DFT results

Within GFN1-xTB (tight binding), ordered In0.5Ga0.5P (P3m1) (+1.2% biaxial strain in the (0001) plane) is found to have a ΔE vs. the undeformed cell of 2.982 meV atom⁻¹ and an average in-plane normal stress (+ tensile, − compressive) of 1.640 GPa.
Within DFT-PBE, Rh2CoNiAl4 (P4/mmm) is found to have a net magnetization of 0.0 μB per atom.